First-principles data

formula & symmetry & case & method & remark & result \\
\hline
Ga$_4$Pd$_3$PtSr$_2$ & P$\bar{4}$m2 & neutral gallium vacancy defect ($\mathrm{Vac_{Ga}}$) (site 3 of 3), 30-atom cell, chemical potentials of the pure elements & HSE06 & doubtful: it includes the strain energy of another functional's geometry & formation energy 1.5 eV \\
TaNbN2 & P3m1 & - & r2SCAN & - & lattice constant a 2.960 Å; lattice constant c 22.41 Å \\
Li$_2$NiO$_3$ (010) & C2/m & slab thickness = 4.2 Å & PBEsol & - & work function 5.4 eV \\
Sr2Au3Bi & Fmmm & neutral Au vacancy (site 2 of 2), 36-atom cell & HSE06 & - & density of states within about 0.4 eV of the Fermi level 0.228 states/eV per atom \\
CuHfTi (110) & P4/nmm & slab thickness = 10.8 Å & r2SCAN+rVV10 & - & density of states within about 0.2 eV of the Fermi level 0.979 states/eV per atom \\
VRh2Pt & Ama2 & (100) surface, 8.6 Å film & r2SCAN & - & mean distance to the nearest neighbour 2.539 Å; distance between the film's outermost nuclei 6.557 Å; shortest distance between two atoms 2.505 Å \\
Au$_6$CuPd & P4/mmm & neutral native copper interstitial ($\mathrm{Cu_{i}}$), 32-atom cell, chemical potentials of the pure elements & PBEsol & - & formation energy 2.4 eV \\
CoMo$_2$Ni (100) & I4/mmm & slab thickness = 5.5 Å & r2SCAN & - & mean distance to the nearest neighbour 2.559 Å; distance between the film's outermost nuclei 3.636 Å; shortest distance between two atoms 2.530 Å \\